Calculated properties

| formula | symmetry | theory | remark | lowest zone-centre optic mode frequency (negative when imaginary) [cm-1] |
|---|---|---|---|---|
| Ta5Co4Mo | P4/mmm, tetragonal | HISS | - | 34.68 |
| SrAg4Sb4 | I4/m, tetragonal | PET-OMAD-S (machine-learned potential) | - | 37.55 |
| Pd2Pb3 | P6_3/mmc, hexagonal | PET-OMAD-S (machine-learned potential) | - | 33.07 |
| Cs2NaBi | P6_3/mmc, hexagonal | DFT-LDA | - | 29.86 |
| Co6PdFe | Pmm2 | PET-OMat-S (machine-learned potential) | - | 94.51 |
| La2NiPdZn | Imm2, orthorhombic | MACE-MPA-0 (machine-learned potential) | - | 58.59 |
| Li2SnGeSe4 | Cm | SevenNet-0 (machine-learned potential) | doubtful: it relaxed to a cell whose proportions differ from the given one's by over 8% | 47.61 |
| VRu2HfN4 | P3m1, trigonal | PET-OMat-S (machine-learned potential) | - | -113.6 |
| PtPd2NiGe4 | Pm | SOGGA | - | 82.90 |
| CuAgSbO3 | Pc | DFT (PBEsol) | - | 39.65 |
| Fe3Pt2Ni3 | R3m, rhombohedral | EAM (force field) | - | 31.00 |
| Hf2ZrNi4As4 | I-42m, tetragonal | DFT (PBEsol) | - | 94.91 |